{"formula": "CuO2Zn", "sg": "P4/nmm", "xc": "PBE", "remark": "doubtful: it includes the strain energy of another functional's geometry", "formation enthalpy [eV per atom]": -0.71}
{"formula": "BiSe4Ta", "sg": "Cmmm", "xc": "PBEsol+D3(BJ)-ATM+SOC", "remark": "doubtful: it includes the strain energy of another functional's geometry", "formation enthalpy [eV per atom]": -0.23}
{"formula": "AlLa2O6Ru", "sg": "P4/mmm", "xc": "RPBE", "remark": "doubtful: it includes the strain energy of another functional's geometry", "formation enthalpy [eV per atom]": -2.39}
{"formula": "S3Se2Sn5", "sg": "R-3m", "xc": "PBEsol", "formation enthalpy [eV per atom]": -0.45}
{"formula": "Cd2Se2SnTe", "sg": "I4/mmm", "xc": "PET-OMat-S (machine-learned potential)", "formation enthalpy [eV per atom]": -0.37}
{"formula": "Lu4AsPSe3", "sg": "P-6m2", "xc": "vdW-DF-cx", "remark": "doubtful: it includes the strain energy of another functional's geometry", "formation enthalpy [eV per atom]": -1.29}
{"formula": "MoNbS8W2", "sg": "P3m1", "xc": "PBE", "remark": "doubtful: it includes the strain energy of another functional's geometry", "formation enthalpy [eV per atom]": -0.90}
{"formula": "GeO3Zn2", "sg": "P3m1", "xc": "MACE-MPA-0 (machine-learned potential)", "formation enthalpy [eV per atom]": -1.31}